Calculated properties

compound & symmetry & case & functional & remark & result \\
\hline
LaPd$_2$Sb$_2$ & P4/nmm & - & r²SCAN & - & mean density of states in a window of roughly ±0.2 eV centred on E$_F$ 0.349 states/eV per atom \\
NbSnSe$_2$Te$_2$ & - & freestanding sheet & PBE & - & mean density of states in a window of roughly ±0.2 eV centred on E$_F$ 0.438 states/eV per atom \\
Na$_4$MnN$_2$S & P4/mmm & - & PBEsol & - & mean density of states in a window of roughly ±0.2 eV centred on E$_F$ 0.233 states/eV per atom \\
hexagonal close-packed La & - & -1.6% biaxial strain in the (0001) plane & LDA & - & mean density of states in a window of roughly ±0.2 eV centred on E$_F$ 1.740 states/eV per atom; mean magnitude of the group velocity on the Fermi surface 3.932 10⁵ m/s; half-trace of the in-plane stress tensor (compression negative) -0.934 GPa \\
RuIrGeSi & Pmn21 & - & WC & - & mean density of states in a window of roughly ±0.2 eV centred on E$_F$ 0.316 states/eV per atom \\
TaSi & Cmmm & - & LDA & - & mean density of states in a window of roughly ±0.2 eV centred on E$_F$ 0.408 states/eV per atom; mean magnitude of the group velocity on the Fermi surface 8.366 10⁵ m/s; G$_{Hill}$ 92.68 GPa; VRH Young's modulus 240.6 GPa; ν$_H$ 0.298; aggregate compressional wave velocity V$_P$ 5.310 km s⁻¹ \\
TaSiAs & P4/nmm & -0.5% biaxial strain in the (001) plane & r²SCAN & - & mean density of states in a window of roughly ±0.2 eV centred on E$_F$ 0.228 states/eV per atom; E(ε) − E(0) 0.932 meV per atom; half-trace of the in-plane stress tensor (compression negative) -1.838 GPa \\
CaCdSn$_2$ & Amm2 & - & RPBE+SOC & - & mean density of states in a window of roughly ±0.2 eV centred on E$_F$ 0.393 states/eV per atom; mean magnitude of the group velocity on the Fermi surface 6.684 10⁵ m/s \\
RhAl$_5$ & Amm2 & - & PBEsol & - & mean density of states in a window of roughly ±0.2 eV centred on E$_F$ 0.399 states/eV per atom \\
SnSi$_4$Ge$_5$ & R3m & - & LDA & - & mean density of states in a window of roughly ±0.2 eV centred on E$_F$ 0.056 states/eV per atom \\
NbP & P-6m2 & - & PBE & doubtful & mean density of states in a window of roughly ±0.2 eV centred on E$_F$ 0.263 states/eV per atom \\
bcc Ta & - & +3.38% shear strain between [110] and [001] & AM05 & - & mean density of states in a window of roughly ±0.2 eV centred on E$_F$ 1.300 states/eV per atom; mean magnitude of the group velocity on the Fermi surface 6.105 10⁵ m/s; E(ε) − E(0) 5.162 meV per atom; shear stress τ 2.819 GPa \\
SnSeTe & - & freestanding sheet & WC & doubtful & mean density of states in a window of roughly ±0.2 eV centred on E$_F$ 0.145 states/eV per atom \\
WNiCuAl & P4mm & - & WC & - & mean density of states in a window of roughly ±0.2 eV centred on E$_F$ 0.531 states/eV per atom; mean magnitude of the group velocity on the Fermi surface 4.365 10⁵ m/s \\
GdYSb$_2$ & R-3m & - & PBEsol & doubtful: the average over energy may be far from the value at the Fermi level itself, and can even change the other way & mean density of states in a window of roughly ±0.2 eV centred on E$_F$ 0.164 states/eV per atom; mean magnitude of the group velocity on the Fermi surface 5.405 10⁵ m/s; spin polarization ratio near the Fermi energy -0.09 % \\
Ta$_3$NiSi$_4$ & Pm & - & PBEsol & - & mean density of states in a window of roughly ±0.2 eV centred on E$_F$ 0.436 states/eV per atom \\
Nb3Mo3CuAl & R3 & - & PBE & - & mean density of states in a window of roughly ±0.2 eV centred on E$_F$ 1.017 states/eV per atom \\
Hf$_4$CN$_3$ & Pmmm & - & PBEsol & - & mean density of states in a window of roughly ±0.2 eV centred on E$_F$ 0.284 states/eV per atom \\
TiTaAl$_4$ & Amm2 & - & LDA & - & mean density of states in a window of roughly ±0.2 eV centred on E$_F$ 0.589 states/eV per atom \\
Hg$_2$STe & R3m & - & LDA & - & mean density of states in a window of roughly ±0.2 eV centred on E$_F$ 0.098 states/eV per atom; G$_{Hill}$ 13.28 GPa; VRH Young's modulus 36.77 GPa; elastic stiffness coefficient c$_{11}$ 75.43 GPa; elastic stiffness coefficient c$_{12}$ 41.44 GPa; elastic stiffness coefficient c$_{13}$ 39.07 GPa \\
Fe$_5$Ni$_2$ & C2/m & -1.2% biaxial strain in the (001) plane & PBE & - & mean density of states in a window of roughly ±0.2 eV centred on E$_F$ 1.038 states/eV per atom; spin polarization ratio near the Fermi energy -39.78 %; maximum spin magnetic moment on a single atom 2.633 μ_B; half-trace of the in-plane stress tensor (compression negative) -4.397 GPa \\
CdSe & Fm-3m & - & PBE & doubtful & mean density of states in a window of roughly ±0.2 eV centred on E$_F$ 0.181 states/eV per atom \\
IrPtGe2 & Pmn21 & at 12 GPa & r²SCAN & - & mean density of states in a window of roughly ±0.2 eV centred on E$_F$ 0.129 states/eV per atom \\
GaAlNAs & P3m1 & -3% biaxial strain in the (0001) plane, other dimensions held & PBE & - & mean density of states in a window of roughly ±0.2 eV centred on E$_F$ 0.146 states/eV per atom; E(ε) − E(0) 21.62 meV per atom; half-trace of the in-plane stress tensor (compression negative) -7.262 GPa \\
ZrMoN$_2$ & R-3m & on the lattice of ZrTiN2 & LDA & - & mean density of states in a window of roughly ±0.2 eV centred on E$_F$ 0.497 states/eV per atom; mean magnitude of the group velocity on the Fermi surface 5.317 10⁵ m/s \\
HfPd$_2$Te$_4$Se$_2$ & P3m1 & +1.6% biaxial strain in the (0001) plane & rSCAN & - & mean density of states in a window of roughly ±0.2 eV centred on E$_F$ 0.442 states/eV per atom \\
PtAgCu$_2$ & P2 & - & PW91 & - & mean density of states in a window of roughly ±0.2 eV centred on E$_F$ 0.366 states/eV per atom \\
MoIr & P-6m2 & - & PBEsol+SOC & - & mean density of states in a window of roughly ±0.2 eV centred on E$_F$ 0.767 states/eV per atom; mean magnitude of the group velocity on the Fermi surface 5.718 10⁵ m/s \\
Sr$_2$BiNbO$_6$ & P4/mmm & at 10 GPa & AM05 & - & mean density of states in a window of roughly ±0.2 eV centred on E$_F$ 0.133 states/eV per atom \\
MgLa2BiO6 & R-3 & at 4 GPa & PW91 & - & mean density of states in a window of roughly ±0.2 eV centred on E$_F$ 0.439 states/eV per atom \\
K$_2$TlIn & F-43m & - & MS2 & - & mean density of states in a window of roughly ±0.2 eV centred on E$_F$ 0.233 states/eV per atom; mean magnitude of the group velocity on the Fermi surface 5.806 10⁵ m/s \\
Ta2NbWRu4 & P4mm & at 8 GPa & BLYP & - & mean density of states in a window of roughly ±0.2 eV centred on E$_F$ 0.936 states/eV per atom \\